Q: What does HSE06 give for VTaNa2Se4 in P-6m2, No. 187 (remark: doubtful: the gap is so narrow that the bands may be crossed or inverted)?
A: The calculated band-gap energy is 0.02 eV.

Q: What does HISS give for Ru3ZrHf2Ge2Si in Amm2, No. 38?
A: The average volume per atom is 15.7 Å3/atom.

Q: What does r²SCAN give for Sc4BiSb2 in I-42d?
A: The density of states within about 0.4 eV of the Fermi energy is 0.959 states/eV per atom.

Q: What does DD-r2SCANH give for the S_{Se} defect (next to 1 Cr, 3 Na and 2 Sc) in CrScNa2Se4 in P2/m, No. 10 (sublattice concentration 1/16)?
A: The calculated largest spacing between adjacent energy levels near the Fermi level is 1.469 eV, the calculated HOMO-LUMO gap is 1.469 eV, the total magnetization of the cell is 12 μ_B and the maximum atom-resolved spin moment is 3.149 μ_B.

Task: estimate the r2SCAN+SOC result for TiZrSi in I4/mmm, No. 139.
Answer: average volume per atom 17.6 Å3/atom

Task: estimate the r²SCAN result for the PbAu2Y2 (100) surface in P4_2/mnm, No. 136 (d_slab = 4.0 Å) (remark: doubtful).
Answer: workfunction 3.92 eV

Task: estimate the MS-B86bl result for the H_{i}× defect in PtSn2TiS8 in P2/m, No. 10 (24-atom supercell).
Answer: density of states within about 0.4 eV of the Fermi energy 0.130 states/eV per atom

Task: estimate the r2SCAN+rVV10+SOC result for the SnPb4S5 (110) surface in C2/m, No. 12 (d_slab = 7.8 Å).
Answer: EA 3.75 eV

Q: What does EAM (force field) give for the Ni4Co3Mo (100) surface in I4/mmm, No. 139 (d_slab = 5.2 Å)?
A: The specific surface energy is 1.94 J/m².

Task: estimate the WC result for the YMgGe (001) surface in I4/mmm, No. 139 (d_slab = 15.1 Å).
Answer: density of states within about 0.2 eV of the Fermi energy 0.304 states/eV per atom

Task: estimate the HSE06 result for the V_{Se}× defect (site 2 of 6) in WNbSe3Te in P3m1, No. 156 (48-atom supercell) (remark: doubtful: the cells may differ in a second way, such as a distortion that only some of them made, so their differences needn't come from the stated change).
Answer: density of states within about 0.4 eV of the Fermi energy 0.396 states/eV per atom

Q: What does LDA give for P substituting for Se (site 3 of 3) in CdZn2Se3 in Cc (1 in 18) (remark: doubtful: it includes the strain energy of another functional's geometry)?
A: The ΔE_sub is 1.95 eV.